Computed values

AlGaIn2N4 [P3m1, #156], P3m1 order with 20% unlike pairs / PBE+D3(BJ) (remark: doubtful: it includes the strain energy of another functional's geometry) / relative energy taking the P3m1 atomic ordering with 40% unlike-species pairs as zero 4.547 meV atom⁻¹